Computed values

Calculations on a Σ9(221) grain boundary in Cu with C in hole 1 and C for its roomy atom and S for its tight atom with PET-MAD (a learned potential) yield a segregation energy per defect of -0.752 eV, a boundary energy of -1.01 J/m² and an excess volume of 1.73 Å. With r²SCAN (VASP, unrelaxed), we obtain for Sb for Si in plane 4 (site 1, with 1 Ge and 3 Si as neighbours) at a contact of amorphous Ti0.33(Si,Ge)0.67 on Si0.5Ge0.5, sample 4 a segregation energy from the bulk of -0.2 eV and a shift of the electron barrier of -0.610 eV. With PET-MAD (a learned potential), we obtain for a Σ9(221) grain boundary in Cu with C in hole 1 and C in hole 2 and C in hole 3 and C for its roomy atom a segregation energy per defect of -0.955 eV, a boundary energy of -2.32 J/m² and an excess volume of 1.35 Å. With r²SCAN (VASP, relaxed, test path: True), we obtain for Ga migrating along the Si⁰–Si³⁺–O path at the Si(110)/SiO2 interface under -1.2% strain (charge state +1, model A, entry 1: Si–Si = 2.33 Å, Si–O–Si = 125°) an energy change in the hop of 0.579 eV and a migration barrier of 1.82 eV. Calculations on B replacing Ge in layer 1 at an amorphous Ti0.33(Si,Ge)0.67 contact to Si0.5Ge0.5 (sample 2, site 3, nearest neighbours: 1 Ti, 2 Ge, 1 Si) with a tunnelling model on r²SCAN (VASP, relaxed) yield a log10 of the contact resistivity in Ω cm² of -9.04. With r²SCAN (VASP, relaxed), we obtain for sample 11 of silicon contacted by amorphous Ti0.50Si0.50 with the Si atom at site 3 of plane 1 (adjacent to 6 Ti and 2 Si) replaced by Se a segregation energy from the bulk of -2.17 eV, a shift of the electron barrier of -0.029 eV and a volume added by the dopant of 3.11 Å³. With PET-MAD (a learned potential), we obtain for oxygen on +2%-strained Li_ML/Pd/Au(111) a O adsorption energy at 1/4 ML of -4.17 eV, a O adsorption energy from 1/4 to 1/2 ML of -3.43 eV, a O adsorption energy from 1/2 to 1 ML of -2.55 eV and a upright O vibration at 1/4 ML of 302 cm⁻¹. Calculations on oxygen adsorbed on Co(0001) strained by +2% with the mean of r²SCAN and BEEF-vdW yield a O adsorption energy at 1/4 ML of -2.68 eV, a O adsorption energy from 1/4 to 1/2 ML of -1.86 eV, a O adsorption energy from 1/2 to 1 ML of -1.03 eV, a upright O vibration at 1/4 ML of 478 cm⁻¹ and an energy of swapping the top two layers under oxygen of 0.00 eV/atom.